Calculated properties

Task: estimate the r²SCAN+rVV10 result for monoclinic Ca1 Ni1 Sr1 (P2<sub>1</sub>/m, No. 11).
Answer: states at the Fermi level per eV per atom of its element (Sr 4d) 0.72, states at the Fermi level per eV per atom of its element (Ca 3d) 0.46 and states at the Fermi level per eV per atom of its element (Ni 3d) 0.58

Q: What does r2SCAN give for EuAl2Ge2 (P-3m1)?
A: The permittivity at 633 nm (ε1) is 13 and the permittivity at 633 nm (ε2) is 11.

Q: What does r²SCAN+U give for Sr2YAlCr2O7 (Ima2)?
A: The electron mass (along a) is 0.50 m_e, the electron mass (along c) is 1.4 m_e and the electron mass (along b) is 1.5 m_e.

Q: What does r²SCAN+rVV10 give for rhombohedral Au3 Br4 Cl1 Cs8 (R-3m, No. 166)?
A: The field gradient Vzz (Cl) is 0.04 ×10²¹ V/m², the field gradient's asymmetry (Cl) is 0.00, the quadrupole coupling size (Cl) is 0.080 MHz and the highest NQR line (Cl) is 0.040 MHz.

Task: estimate the r2SCAN result for Y3Ru2 (P63/m).
Answer: mean interband ε2 from 800 to 2500 nm 41

Q: What does r2SCAN give for PuNi2GeH (Cmcm)?
A: The mean Bader charge (Pu) is 1.40 e, the mean Bader charge (Ni) is -0.29 e, the mean Bader charge (Ge) is -0.38 e and the mean Bader charge (H) is -0.43 e.

Q: What does r2SCAN give for orthorhombic Lu6 Ni2 Sn1 (Immm, No. 71)?
A: The resistivity times mean free path along worst axis is 49.0 ×10⁻¹⁶ Ω m².

Q: What does r2SCAN give for sodium sulfate-III?
A: The bulk modulus is 49 GPa.
In the lab, Na2SO4 (thenardite, Fddd) shows a bulk modulus of 43.4 GPa (single crystal, 298 K, adiabatic).

Task: estimate the r²SCAN+rVV10 result for monoclinic Ac1 Na3 Pm2 Se6 (C2/m, No. 12).
Answer: electron density of states mass 1.0 m_e, effective density of conduction states at 300 K 2.5e+19 per cm³, distance to the next conduction band 0.44 eV, hole mass 1.2 m_e, hole density of states mass 3.2 m_e and effective density of valence states at 300 K 1.5e+20 per cm³

Task: estimate the r2SCAN result for tetragonal Au2 Ba2 Ca1 (P4/mbm, No. 127).
Answer: bulk modulus 30 GPa

Task: estimate the HSE06 result for trigonal At2 Cl1 K3 (P-3m1, No. 164).
Answer: calculated least direct gap 3.98 eV, calculated band gap with spin-orbit coupling 3.05 eV and calculated least direct gap with spin-orbit coupling 3.05 eV

Q: What does r2SCAN give for monoclinic Al11 Fe1 La1 (C2/m, No. 12)?
A: The shear modulus is 48.6 GPa, the Young's modulus is 123 GPa, the Poisson ratio is 0.26, the density is 3.71 g/cm³, the hydrostatic bulk modulus is 85.4 GPa and the universal anisotropy index is 0.42.

Task: estimate the r2SCAN result for hexagonal Au1 Hf3 N2 (P6<sub>3</sub>/mmc, No. 194).
Answer: field gradient Vzz (N) -0.40 ×10²¹ V/m², field gradient's asymmetry (N) 0.00, quadrupole coupling size (N) 0.197 MHz and highest NQR line (N) 0.148 MHz

Q: What does r2SCAN give for rhombohedral Ag7 Ca3 Zn2 (R-3m, No. 166) (remark: metallic, and in good metals electrons carry most of the heat)?
A: The bulk over shear modulus is 3.78, the longitudinal sound speed is 3.69 km/s, the transverse sound speed is 1.63 km/s, the mean sound speed is 1.84 km/s, the Debye temperature is 200 K and the minimum lattice thermal conductivity is 0.51 W/(m K).

Q: What does r²SCAN+rVV10 give for tetragonal Ag2 Pb1 S1 Se1 (I4cm, No. 108)?
A: The mean Bader charge (Ag) is 0.33 e, the mean Bader charge (Pb) is 0.95 e, the mean Bader charge (Se) is -0.80 e and the mean Bader charge (S) is -0.81 e.

Q: What does r2SCAN give for La2IrInC (P4/mmm)?
A: The permittivity at 633 nm (ε1) is -7.6 and the permittivity at 633 nm (ε2) is 16.

Task: estimate the r2SCAN result for orthorhombic Al1 B2 Mn1 V1 (Amm2, No. 38).
Answer: states at the Fermi level 0.53 per eV per atom

Q: What does r²SCAN+rVV10 give for orthorhombic C<sub>3</sub>H<sub>10</sub>ClNO<sub>3</sub> (P2<sub>1</sub>2<sub>1</sub>2<sub>1</sub>, No. 19)?
A: The electrons per atom (filled shells, N 2p) is 3.9, the band centre from the valence band top (filled shells, N 2p) is -6.47 eV, the electrons per atom (filled shells, Cl 3p) is 5.6 and the band centre from the valence band top (filled shells, Cl 3p) is -0.46 eV.

Q: What does r²SCAN+rVV10 give for ScTe (P4/nmm)?
A: The colour CIELAB (L*) is 54, the colour CIELAB (a*) is 0.00, the colour CIELAB (b*) is -10 and the colour CIELAB (C*) is 10.

Task: estimate the r2SCAN result for orthorhombic Au1 Ir1 S3 Sn1 (Cmcm, No. 63).
Answer: band centre from the Fermi level (filled shells, Ir 5d) -3.09 eV, electrons per atom (filled shells, S 3p) 4.5 and band centre from the Fermi level (filled shells, S 3p) -3.95 eV

Task: estimate the r2SCAN result for tetragonal Ru3 Ti1 Zr2 (P4/mmm, No. 123).
Answer: interband ε2 (3 eV) 28 and interband ε2 (5 eV) 16

Q: What does r²SCAN+U+rVV10 give for monoclinic Br12 Mn5 Na1 (C2/m, No. 12)?
A: The calculated band gap is 0.20 eV.

Q: What does r2SCAN give for IrPd2Zn3Ga3 (P-62m)?
A: The elastic constant (C11) is 214 GPa, the elastic constant (C12) is 145 GPa, the elastic constant (C13) is 106 GPa, the elastic constant (C33) is 140 GPa and the elastic constant (C44) is 50.6 GPa.

Q: What does r2SCAN give for Mg3Ag2Al (P4/mmm)?
A: The bulk modulus is 65 GPa.